DFT results

FeCrO₃ in R3̄, rhombohedral by r²SCAN+U => atomic volume 10 Å^3/atom